| Crystal | Space group | Method | Result |
|---|---|---|---|
| Zr2Ag | Immm | PET-OMat-S (machine-learned potential) | heat of formation -0.12 eV per atom |
| ZrCoCuZn | #216 | hybrid DFT (HSE06) | density of states within about 0.2 eV of the Fermi energy 0.238 states/eV per atom; spin polarization near E_F 38.86 %; Hill shear modulus 61.35 GPa; Hill Young's modulus E_H 157.8 GPa; C11 174.1 GPa; C12 97.78 GPa |